Computed values

r2SCAN predicts that an O atom (bonded to 1 In, 2 Ga and 1 Zn; 3.94 Å from the defect) at an O vacancy holding one H (charge -1; as H on metal; the missing O was bonded to 1 In, 2 Ga and 1 Zn; nearest metals Zn at 2.1 Å, In at 2.2 Å, Ga at 2.2 Å, Ga at 2.8 Å and Zn at 3.1 Å) in a-InGaZnO (In:Ga:Zn = 1:4:1) (remark: not checked against measurements; a learned potential made the glass; it may ionize in a larger cell; metals trap two of the electrons, and in HSE06 such forms are almost never as stable as charge +1; without the cell's charged background, about 0.2 eV higher per unit of positive charge; with the core hole its sign may differ) has an O 1s BE shift (initial state only) vs. mean O BE of the defect-free film of -0.01 eV and a ΔE_B(O 1s, initial state) with respect to the same site in the defect-free cell of -0.30 eV. r2SCAN predicts that an In atom (neighbours O at 2.06, 2.25, 2.27, 2.43 and 2.48 Å; H at 2.16 Å; nearest metal Ga at 2.99 Å; 1.9 Å from the defect) with the most spin in its sphere at an O vacancy with one H 2.7 Å away (charge 0; as H on metal; the missing O was bonded to 2 In and 2 Ga; the metals nearest to the vacant site are In at 1.9 Å, Ga at 2.1 Å, In at 2.2 Å, Ga at 2.5 Å and Ga at 3.6 Å) in amorphous In-Ga oxide (In:Ga = 2:1) (remark: not checked against measurements; a learned potential made the glass; this method's Ga and In couplings were 30 to 70% too small in two measured radicals; the isotropic part lacks core polarization; this form is never the stable one in HSE06) has an A_iso(¹¹⁵In) of 3063 MHz, an A_min(¹¹⁵In) (hyperfine principal value of smallest magnitude) of 2996 MHz, an intermediate-magnitude principal value of the ¹¹⁵In hyperfine tensor of 3000 MHz and a ¹¹⁵In A-tensor principal value (largest by absolute value) of 3192 MHz. r²SCAN+rVV10 predicts that O2 on the (0001) face of β-Si3N4 carrying 6.0 Si–H and 6.0 NH per square nanometre (coverage 0.67 × 10¹⁴ cm⁻², molecular state) (remark: at best metastable, as a reacted form is lower in r2SCAN+rVV10; a bond of the surface opens) has a min. d(O–Si), adsorbate O to surface Si of 1.67 angstrom, a minimum H-bond length, surface N-H···O (H···acceptor distance) of 2.03 angstrom and a maximum change in O–O bond length upon adsorption of 0.338 angstrom. HSE06 on r²SCAN geometries gives an O atom (neighbours In at 2.16 Å (which has 5 O), In at 2.19 Å (5 O), In at 2.24 Å (5 O); 2.52 Å from the defect) at an O vacancy with one H 3.3 Å away (charge -1; as H on metal; the missing O was bonded to 3 In; the metals nearest to the vacant site are In at 1.4 Å, In at 1.9 Å, In at 2.3 Å, In at 3.1 Å and In at 3.8 Å) in amorphous In2O3 (remark: such values missed their lab check; a learned potential made the glass; metals trap two of the electrons, and in HSE06 such forms are almost never as stable as charge +1) a ¹⁷O QCC (C_Q) of 4.60 MHz and a quadrupolar asymmetry parameter η_Q of 0.62.